First-principles data

At the RPBE level, cubic HfO2 (Fm-3m) shows a mean electron mass of 0.85 electron masses.
According to PW91, Ga4Al2P3Sb3 (P-4m2) (remark: doubtful: the gap is so narrow that the bands may be inverted) has a mean electron mass of 0.05 electron masses.
According to PBEsol, thortveitite-type Cd2As2O7 has a mean electron mass of 0.27 electron masses.
According to PBEsol, magnesium cadmium zinc sulfide (MgCd2ZnS4) (Pm) (+2.4% (001) biaxial strain) has a mean electron mass of 0.16 electron masses.